First-principles data

Formula & Symmetry & Method & Remark & Result \\
\hline
RuCoBiSrO₆ & Pc & r²SCAN+U & - & magnitude of the Bi quadrupole coupling constant 394 MHz; max. NQR freq. (Bi) 64.5 MHz; EFG tensor eigenvalue Vzz for Co 9.44 ×10²¹ V/m²; EFG asymmetry parameter η at the Co site 0.19; magnitude of the Co quadrupole coupling constant 95.8 MHz; max. NQR freq. (Co) 20.5 MHz \\
LaMnSe3 & P21/c & r²SCAN+rVV10 & - & elastic stiffness C11 87.4 GPa; elastic stiffness C12 37.5 GPa; elastic stiffness C13 41.3 GPa; elastic stiffness C22 50.0 GPa; elastic stiffness C23 32.6 GPa; elastic stiffness C33 89.7 GPa \\
C₁₀H₁₁NO₄S & P-1 & r²SCAN+rVV10 & - & elastic stiffness C44 4.4 GPa; elastic stiffness C55 2.7 GPa; elastic stiffness C66 10.7 GPa; elastic stiffness C14 -0.2 GPa; elastic stiffness C15 1.0 GPa; elastic stiffness C16 2.6 GPa \\
AgK₃ & Fm-3m & r2SCAN & - & real part of the dielectric function at 633 nm -5.6; optical dielectric constant (imaginary part, 633 nm) 1.9 \\
Ni₄VNb₄P₄ & I4/m & r2SCAN & - & reflectivity at 450 nm 49 %; reflectivity at 550 nm 51 %; reflectivity at 633 nm 52 %; reflectivity at 650 nm 53 % \\
PdCuTlF₅ & Imma & r²SCAN+U & - & calculated energy gap 0.37 eV \\
LaNi2Al & Pmmn & r2SCAN & - & interband ε2 at 0.5 eV 60; interband ε2 at 0.75 eV 47; interband ε2 at 1 eV 44; interband ε2 at 1.25 eV 41; interband ε2 at 1.5 eV 23; interband ε2 at 2 eV 16 \\
La2MgIr3Si4 & P-4m2 & r2SCAN & - & number of 5d electrons per lanthanum atom in filled states 2.3; occupied La 5d band center relative to the Fermi level -2.75 eV; number of 4f electrons per lanthanum atom in filled states 0.2; occupied La 4f band center relative to the Fermi level -2.00 eV; number of 5d electrons per iridium atom in filled states 8.1; occupied Ir 5d band center relative to the Fermi level -2.97 eV \\
HfTi2As2 & P4/mbm & r2SCAN & - & number of 5d electrons per hafnium atom in filled states 3.2; occupied Hf 5d band center relative to the Fermi level -2.43 eV; number of 3d electrons per titanium atom in filled states 3.0; occupied Ti 3d band center relative to the Fermi level -2.12 eV; number of 4s electrons per arsenic atom in filled states 1.5; occupied As 4s band center relative to the Fermi level -12.24 eV \\
AlCdLa₃S₇ & P6₃ & HSE06 & - & calculated direct gap Eg^dir 3.43 eV; calculated energy gap including spin-orbit interaction 3.33 eV \\
FeSc₂Y & P4/mmm & r2SCAN & - & magnetic moment at the Y site -0.10 μ_B; magnetic moment at the Sc site -0.36 μ_B; magnetic moment at the Fe site 2.26 μ_B \\
AuPr₂P₂O & C2/m & HSE06 & 4f levels left out & calculated energy gap 0.00 eV \\
NiLaSi & P2₁3 & r2SCAN & - & L* (CIELAB colour) 80; CIELAB a* (+ red, − green) -1; b* 12; C*ab 12 \\
SnGeS3 & P21/c & r²SCAN+rVV10 & - & elastic stiffness C44 22.8 GPa; elastic stiffness C55 21.3 GPa; elastic stiffness C66 16.0 GPa; elastic stiffness C15 -3.3 GPa; elastic stiffness C25 1.0 GPa; elastic stiffness C35 -7.4 GPa \\
C₅H₉NOS & P2₁/c & r²SCAN+rVV10 & - & closest H–N contact distance 1.03 angstrom; closest C–H contact distance 1.09 angstrom; closest C–N contact distance 1.32 angstrom; closest C–O contact distance 1.34 angstrom; closest C–S contact distance 1.67 angstrom \\
C₅H₁₂ClNO & P2₁/c & r²SCAN+rVV10 & - & number of 2p electrons per nitrogen atom in filled states 3.9; centroid of the occupied N 2p PDOS (E_VBM = 0) -7.02 eV; number of 3p electrons per chlorine atom in filled states 5.7; centroid of the occupied Cl 3p PDOS (E_VBM = 0) -0.53 eV \\